Computed values

formula; case; functional; remark; result
Pt(111) without adsorbates; one impact of a neutral 6.8 eV Xe atom, incident at 30° from the normal, on a line that passes 0.83 Å from Pt at the top and 1.94 Å from Pt at the top, slab at 0 K, depths below the host's highest atom, negative above it; r2SCAN molecular dynamics; one trajectory, not a mean; "kinetic energy of the impinging particle at a simulation time of 1.3 fs 6.86 eV; kinetic energy of the impinging particle at a simulation time of 24 fs 6.90 eV; kinetic energy of the impinging particle at a simulation time of 44.4 fs 6.86 eV; kinetic energy of the impinging particle at a simulation time of 65.1 fs 6.45 eV; kinetic energy of the impinging particle at a simulation time of 87.2 fs 4.41 eV; kinetic energy of the impinging particle at a simulation time of 103.4 fs 1.41 eV"
W(100) without adsorbates; one impact of a neutral 8 eV He atom, incident along the normal, on a line that passes 1.16 Å from W at the top and 1.63 Å from W at the top, slab at 0 K, depths below the host's highest atom, negative above it; r2SCAN molecular dynamics; one trajectory, not a mean; "kinetic energy of the impinging particle at a simulation time of 23.8 fs 3.18 eV; kinetic energy of the impinging particle at a simulation time of 28.3 fs 5.71 eV; kinetic energy of the impinging particle at a simulation time of 32.1 fs 6.54 eV; kinetic energy of the impinging particle at a simulation time of 35.7 fs 6.91 eV; kinetic energy of the impinging particle at a simulation time of 39.2 fs 7.05 eV; kinetic energy of the impinging particle at a simulation time of 42.7 fs 7.09 eV"
Si(100)-(2×1), with one Br on each dimer atom; one impact of a neutral 15 eV Ar atom, incident along the normal, aimed at a point 0.1 Å from the middle of the widest gap between the top atoms, on a line that passes 1.90 Å from Si 1.2 Å below the top and 0.15 Å from Si 2.5 Å below the top, slab at 0 K, depths below the host's highest atom, negative above it; r2SCAN molecular dynamics; "the total energy wasn't well conserved; one trajectory, not a mean"; "kinetic energy of the impinging particle at a simulation time of 49 fs 13.30 eV; kinetic energy of the impinging particle at a simulation time of 57.1 fs 12.98 eV; kinetic energy of the impinging particle at a simulation time of 76.8 fs 3.54 eV; kinetic energy of the impinging particle at a simulation time of 121.8 fs 0.19 eV; kinetic energy of the impinging particle at a simulation time of 289.8 fs 0.11 eV; kinetic energy of the impinging particle at a simulation time of 493.5 fs 0.16 eV"